First-principles data

Within DD-PBE0, an O2 molecule at an interstitial site in amorphous InGaZnO with an In:Ga:Zn ratio of 2:1:1 (averaged over sites adjacent to voids, E_F at the CBM, relative to O2 gas) (remark: a learned potential made the glass; not checked against measurements, and a related check on crystals missed; without dispersion) is found to have a defect formation energy, q = -1 of 0.11 eV.
Within harmonic transition-state theory on RPBE//rev-vdW-DF2, the reaction Ir(MeCp)* + O* → Ir* + cyclo[C(CH3)CH(O)CHCHCH]* on Ir(100) (remark: the saddle is only one stage's, and another may be higher; DFT didn't follow the whole path) is found to have a log10 of the forward rate coefficient in s⁻¹ per surface site at 200 °C, for unit coverages of the reactants of -21.4, a log10 of the forward rate coefficient in s⁻¹ per surface site at 300 °C, for unit coverages of the reactants of -15.6, a log10 of the forward rate coefficient in s⁻¹ per surface site at 400 °C, for unit coverages of the reactants of -11.6 and a log10 of the reverse rate coefficient in s⁻¹ per surface site at 300 °C, for unit coverages of the reacting species of -1.6.
the Ga-O bond-breaking step in the aqueous HF etching of In, Ga, Zn or Sn oxide (e.g. IGZO or ITO, modeled by the Ga(OH)2(H2O)-OSn(OH)3 cluster) (3 extra explicit H2O, [etchant] = 1 M, incoming ligand coordinates to the metal first) was studied in LC-ωPBE-D3(BJ)/SMD//B3LYP-D4 (remark: this method missed its lab check; the change with temperature is unreliable; the metal has fewer neighbors than in many solids, so may react far more easily than its film; the metal may hold too few waters; ωB97M-V's barriers on metals are below measured ones; forms with a further bridge, which can be much lower, were left out), where its log10 of the Eyring rate constant per bond (s⁻¹) at 80 °C and 1 M etchant equals 8.3.
Within PBEsol at r²SCAN's lattice, the Y–C complex (Y_Al–C_N) in wurtzite aluminium nitride (P6_3mc) (charge +3, C1 symmetry, local vibrational mode: the only one, mainly a stretch of N-C) (remark: the structure may be metastable in r2SCAN) is found to have a mode frequency (harmonic) of 1108 cm^-1.
An O atom (bonded to 2 Ga and 1 Zn; to 1 In, 1 Ga and 1 Zn without the defect; 2.47 Å from the defect) at an O vacancy with one H 3.0 Å away (charge -1; as H on metal; the missing O was bonded to 1 In, 1 Ga and 1 Zn; the metals nearest to the vacant site are Zn at 1.6 Å, In at 2.0 Å, Ga at 2.5 Å, Zn at 3.1 Å and Zn at 3.5 Å) in amorphous InGaZnO4 cooled from the melt at 270 K/ps was studied in r2SCAN meta-GGA (remark: such values missed their lab check; a learned potential made the glass; it may ionize in a larger cell; metals trap two of the electrons, and in HSE06 such forms are almost never as stable as charge +1; includes a lasting rearrangement of the glass), where its ¹⁷O quadrupolar coupling constant C_Q equals 5.18 MHz and its quadrupolar asymmetry parameter η_Q equals 0.45.
A surface Si atom (bonded to 3 Si, and to Mn of the adsorbate; 0.1 Å above the adsorbate-free surface's top heavy atom) beside the adsorbed product of the step Si-H* + MnCp2 → Si-Mn(C5H5)* + CpH on hydrogen-passivated Si(100)-2×1 surface with a single H on every dimer atom (θ = 0.85 nm⁻²) was studied in PBEsol ΔSCF on r²SCAN+rVV10 geometries (remark: its lab check passed, but had no case like this; the product may have lower forms), where its Si 2p3/2 core ionization energy (relative to the vacuum level of the surface with no adsorbate, calibrated using one experimental peak) equals 103.73 eV and its Si 2p3/2 CLS relative to the substrate component equals -0.26 eV.
An O atom (of a hydroxyl; neighbours Ga at 1.89 Å (which has 5 O), Zn at 1.93 Å (4 O); H at 0.995 Å; 0.99 Å from the defect) at interstitial H (charge +1; as a hydroxyl; nearest metals Ga at 2.3 Å, Zn at 2.4 Å, Ga at 2.8 Å, In at 3.1 Å and Zn at 3.2 Å) in In-Ga-Zn oxide (amorphous, 4:2:3 metal atomic ratio) (broadening of 1 eV, energy axis shifted so the ZnO peak matches experiment) was studied in LAK with a full core hole on r²SCAN geometries (remark: such values missed their lab check; a learned potential made the glass), where its O K-edge absorption threshold (taken at a cross-section of 0.25 Mb) equals 533.95 eV, its centroid energy of the O K-edge absorption spectrum between 528 and 548 eV equals 539.37 eV and its O K-edge absorption peak energy (single peak) equals 538.8 eV.
An ordered monolayer of the sulfonic acid C8H18O3S (R-SO3H → RSO3* + ½ H2, R = octyl) on pristine (110) facet of Ta (grafting density 5.21 molecules/nm², 2 per simulation cell) was studied in r²SCAN+rVV10 on rev-vdW-DF2 geometries (remark: this kind of calculation missed its lab check; such changes were mostly too negative), where its overlayer-induced change in work function ΔW equals -2.90 eV.
Within PBE0-D3(BJ)//ωB97X-D3(BJ), the gas-phase formation of InHF2 and GeH3F from InF3 and GeH4 via ligand exchange (remark: not checked against measurements) is found to have an enthalpy of the singlet transition state relative to the separated reactants at 298 K of 7.5 kJ/mol.
Within PBE0-D3(BJ)/SMD//B3LYP-D4, the Ta-N bond-breaking reaction in wet etching of an oxidized tantalum nitride surface (modeled as the cluster TaO(OH)2-NHTaO(OH)2) by aqueous H3PO4 (3 addl. explicit H2O, 1 M etchant, alt. path (not lowest found), ligand association at the metal first) (remark: this method missed its lab check; the metal has fewer neighbors than in many solids, so may react far more easily than its film; the metal may hold too few waters; ωB97M-V's barriers on metals are below measured ones; forms with a further bridge, which can be much lower, were left out) is found to have a free energy of activation ΔG_act (25 °C, max. rise from reactants or any prior minimum) of 57.1 kJ/mol.
SiH3(NMe2) adsorbed on fluorinated bixbyite In2O3(111), with 10.1 F per nm² (associative (non-dissociative) adsorption at 0.56 nm⁻²) was studied in r²SCAN+rVV10 (remark: one of several forms of this termination), where its E_def,surf equals 0.50 eV, its adsorbate contribution to the deformation energy equals 0.32 eV, its interaction energy of adsorbate and substrate frozen in their adsorbed geometries equals -2.13 eV and its nonlocal vdW term of the adsorption energy equals -0.36 eV.
Within HSE06 ΔSCF on r²SCAN+rVV10 geometries, a surface Ga atom (bonded to 3 N, and to O of the adsorbate; 0.1 Å below the adsorbate-free surface's top heavy atom) beside intact adsorbed hexafluoroacetylacetone (enol) on bare GaN(10-10) (coverage 1.01 per nm²) (remark: its lab check passed, but had no case like this; its calibration, in a metal, may not carry over; at best metastable, as a reacted form is lower) is found to have a Ga 2p3/2 core ionization energy (relative to the vacuum level of the surface with no adsorbate, calibrated using one experimental peak) of 1122.01 eV.
Within r2SCAN meta-GGA, Na-doped ZnSe (F-43m, 6.9×10²⁰ cm⁻³, 3.12% of Zn sites substituted) (regularly spaced neutral dopants, constrained to the pristine r2SCAN cell, no SO coupling) (remark: not checked against measurements) is found to have a doping-induced valence band edge shift (aligned at the host cores) of 0.074 eV, a band-unfolding weight of the VBM state of 93 %, a Na contribution to the valence band maximum of 0.1 %, a CBM shift upon doping, with host-core alignment of 0.105 eV, an unfolded spectral weight of the conduction band minimum of 96 % and a Na character of the CBM of 0.1 %.
Within HSE06 on r²SCAN+rVV10 geometries, planar-constrained hexagonal h-Zn0.67Mg0.33O doped with Zr on 2.08% of cation sites and charge-balanced by 2.08% cation vacancies (fully relaxed, single Zn30Mg16ZrO48 SQS) (remark: this method missed its lab check) is found to have a computed electronic band gap (counting any defect levels) of 3.28 eV.
Within optB88-vdW//rev-vdW-DF2, the reaction Ni(Me-amd)2* + H* → Ni(Me-amd)* + HMe-amd* on Ni/Si-terminated NiSi(111) precovered with 2.6 H per nm² (1.54 nm² cell, HMe-amd: N,N'-dimethylacetamidine, Me-amd: N,N'-dimethylacetamidinate) (remark: the same calculation in rev-vdW-DF2 missed its lab check on clean surfaces' barriers; the layer rearranges into a higher form than its reference, and a lower one may exist) is found to have an E_TS − E_IS, with the reactants adsorbed separately as the initial state of 1.25 eV.
Within PBEsol on HSE06 geometries, the H–Hf complex (H_i–Hf_Al) in sapphire (aluminium oxide) (charge +1, spin 1/2, about C1 symmetry, nucleus: Al with 6 O at 1.89 to 1.93 Å and 1 H at 1.93 Å, 1.93 Å from the atom with the most spin) (remark: this charge is never the stable one; the isotropic part lacks core polarization) is found to have an a_iso(²⁷Al) of -10.6 MHz and an axial part b of the aluminum-27 hyperfine interaction (A∥ = A_iso + 2b) of 0.92 MHz.